Simulation summary

PBE0-D3(BJ) predicts that the gas-phase reaction InMe2Et → InMeEt + Me has a In-C distance to the leaving ligand in the reactant of 2.167 Å, a total Wiberg-Mayer bond order to the leaving ligand of 0.84, a relaxed force constant of the bond that breaks of 183 N/m, a Bader charge on the leaving ligand in the reactant of -0.42 e and an electronic dissociation energy to unrelaxed fragments of 304 kJ/mol.